{"compound": "Ag2PuCl6", "space_group": "C2/m", "method": "PBEsol", "average Ag-site bond length (5 nearest neighbors) [Å]": 2.633}